Simulation summary

transition-state theory on r2SCAN+rVV10 gives the reaction O-H* + Ta(NtBu)(NMe2)3 → O-Ta(NHtBu)(NMe2)3* (Ta(NtBu)(NMe2)3 = (tert-butylimido)tris(dimethylamido)tantalum) on amorphous SiO2 with 4.1 OH per nm² (1.45 nm² cell, gas at 10 Pa) (remark: this method missed its lab check on sticking probabilities; no saddle was found; one patch of a glass that a learned potential made; the reference surface relaxed to a lower form; the slab has a lower form) a log10 of the site-normalized forward reaction rate in s⁻¹ at 250 °C, treating the reaction as irreversible of 4.1.

scalar-relativistic r2SCAN predicts that a two-atom system of uncharged Sc and Ti in free space (CM-frame energies, classical scattering off the repulsive wall of the lowest electronic state found) (remark: not checked against measurements) has a transport cross-section σ$_{tr}$ at E = 100 eV of 3.20 Å², a transport cross-section σ$_{tr}$ at E = 300 eV of 1.88 Å², a transport cross-section σ$_{tr}$ at E = 1000 eV of 0.968 Å² and a transport cross-section σ$_{tr}$ at E = 3000 eV of 0.452 Å².

r²SCAN predicts that polar orthorhombic (Pca21) ZrO$_2$ with Ti on 6.25% of the cation sites ((001) epitaxial film, 0% biaxial strain, alloy modeled by one Zr$_{30}$Ti$_2$O$_{64}$ SQS, polarization reversal of 32 formula units along the lowest path found without constraints) (remark: not checked against measurements) has a switching barrier E$_b$ of 25.4 meV per formula unit.

rev-vdW-DF2//r2SCAN+rVV10 gives the reaction AlEt3 → AlEt2* + Et* (AlEt3 = triethylaluminium) at a full inhibitor layer of aniline (bound by aniline → C6H6N* + ½ H2; 2.0 per nm²), less one molecule per cell, on clean W(110) surface (slab cell with a surface area of 1.48 nm²) (remark: not checked against measurements; an unconfirmed saddle) a TS energy relative to separated reactants of -2.06 eV, a surface reaction barrier starting from the adsorbed state of 0.11 eV and an E$_{TS}$(inhibited) − E$_{TS}$(uninhibited), each at its best site of 0.20 eV.

r2SCAN+rVV10 gives silicon-doped tetragonal-phase ZrO$_2$ (P42/nmc), doping level 6.25% of cation sites (coherent with the (001) plane of the polar phase at 0% biaxial strain, in its own most stable orientation, one SQS supercell (Zr$_{30}$Si$_2$O$_{64}$)) (remark: this method missed its lab check; the tetragonal cell is distorted, and is tetragonal only on average) a mean static dielectric constant at fixed strain of 36.3, an out-of-plane static dielectric constant (constant strain, c axis in plane) of 41.2, a lowest principal static κ at fixed strain of 19.1, a middle principal static relative permittivity at fixed strain of 34.7 and a maximum principal value of the clamped static dielectric tensor (constant strain) of 55.1.

harmonic transition-state theory on r2SCAN+rVV10//rev-vdW-DF2 predicts that the formation of MoN* and Cl* from MoNCl* on the Mo/N-terminated β-Mo$_2$N(001) slab (remark: the same calculation in rev-vdW-DF2 missed its lab check on barriers; the saddle has no imaginary mode on a rigid slab) has a log10(k$_f$/s⁻¹) at 200 °C of 4.4, a log10(k$_f$/s⁻¹) at 300 °C of 5.8, a log10(k$_f$/s⁻¹) at 400 °C of 6.9 and a lg(k$_{rev}$/s⁻¹) at 300 °C, site-normalised, unit coverages of 11.7.

a collision-limit estimate on ωB97M(2)//PBE0-D3(BJ) predicts that the gas-phase reaction AlH3(C2H4) → AlH3 + C2H4 (remark: not checked against measurements) has a log10 k$_∞$ (s⁻¹), upper bound, 200 °C of 11.6, a log10 k$_∞$ (s⁻¹), upper bound, 300 °C of 12.4 and a log10 k$_∞$ (s⁻¹), upper bound, 400 °C of 12.9.

CCSD(T) with measured sublimation enthalpies and rev-vdW-DF2's formation energy of the solid predicts that the reaction NbCl5(g) + 11/2 Si2Cl6(g) + H2(g) → NbSi2(s) + 9 SiCl4(g) + 2 HCl(g) has a Δ$_r$H(298 K) of -2.69 eV.

r2SCAN+rVV10 gives t-HfO$_2$:Gd (P42/nmc) with 12.5% Gd on the cation sublattice and 3.12% charge-compensating V_O on the O sublattice (coherent with the (001) plane of the polar phase at 0% biaxial strain, in its own most stable orientation, one SQS supercell (Hf$_{28}$Gd$_4$O$_{62}$)) (remark: the tetragonal cell is distorted, and is tetragonal only on average) a mean Born effective charge on Gd atoms of 3.99 e, a mean Born effective charge on Hf atoms of 5.15 e and a mean Born effective charge on O atoms of -2.58 e.

ωB97M-V//ωB97X-D3(BJ) predicts that the gas-phase dissociative electron attachment e⁻ + CoCp(CO) → CoCp⁻ + CO (remark: not checked against measurements; a structure keeps a stray imaginary mode) has a thermochemical threshold at 0 K of 1.09 eV.

ωB97M-V/SMD//B3LYP-D4 with no outer waters gives the ligand exchange reaction [Au(H$_2$O)$_2$]⁺ + Cl⁻ → [AuCl(H$_2$O)] + H$_2$O in water (remark: this method missed its lab check; the method's mean absolute error on like measurements is 8.1 log units) a log₁₀ K$_{bind}$ (25 °C) of 18.1 and a Δ$_r$G° at 25 °C of -103.5 kJ/mol.

optB88-vdW//r2SCAN+rVV10 gives (1-ethyl-1,4-cyclohexadiene)(ethylbenzene)ruthenium adsorbed on a full inhibitor layer of trimethoxy(propyl)silane (bound by Si(nPr)(OMe)3 → SiC5H13O2* + CH3O*; 1.7 per nm²), less one molecule per cell, on bare TiN(100) surface (slab cell with a surface area of 1.78 nm²) (remark: not checked against measurements) a molecular E$_{ads}$, negative for exothermic adsorption of -1.35 eV.

HSE06+rVV10 on r2SCAN+rVV10 geometries predicts that one Cr atom on suspended graphene with a C mono-vacancy under 2% tensile biaxial strain (remark: the same calculation in r2SCAN+rVV10 missed its lab check) has a −ΔE$_{ads}$ at the most stable site, relative to the free atom of 6.25 eV and a transition-state energy for penetration relative to the free atom of -3.66 eV.

LDA predicts that wurtzite GaN co-doped with Ca (16.7% of cation sites) and Hf (16.7% of cation sites) ((0001) thin film under +2% biaxial strain, one quasirandom Ga$_{32}$Ca$_8$Hf$_8$N$_{48}$ supercell) (remark: not checked against measurements) has an ε$_{11}$^S (static, ⊥ c) of 11.87 and a κ$_{33}$ (static, fixed strain) of 14.91.

HSE06 gives interstitial H in β-Si3N4 in P63/m (net spin 1 μB at charge 0 and 0 μB at charge -1, in a metastable form at charge 0) (remark: one charge is never the lowest (negative U)) an ε(0/−) − E$_v$ of 1.94 eV and an E$_c$ − ε(0/−) of 3.83 eV.

CCSD(T)//ωB97X-D3(BJ) predicts that the gas-phase dissociative ionization e⁻ + GeMe3Cl → GeMe2Cl⁺ + CH3 + 2 e⁻ (remark: not checked against measurements) has a thermochemical threshold at 0 K of 10.41 eV.